Simulation summary

r2SCAN+rVV10 gives the Pd7Se4 (010)/ZrS3 (001) interface a shortest interatomic distance across the interface of 2.34 angstrom and a potential step due to the interface dipole of -0.169 eV. r2SCAN+rVV10 predicts that a bilayer with MgCl2 on top of SnSe2 has a binding energy Eb of 9.90 meV Å⁻², a vertical distance between the layers of 3.51 angstrom and an interface dipole barrier of -0.0731 eV. r2SCAN+rVV10 gives the Si2CN4 (100)/Ca4Sb2O (001) interface a work per unit area to separate the interface into two free surfaces of 0.926 J/m2, a shortest interatomic distance across the interface of 2.27 angstrom and a potential step due to the interface dipole of 1.50 eV. r2SCAN+rVV10 with HSE06 band edges gives AgScO2 (01-12) grown on CdTe (110), fit 2 a valence band offset of AgScO2 with respect to CdTe of -1.49 eV and a conduction band offset of AgScO2 with respect to CdTe of 0.740 eV.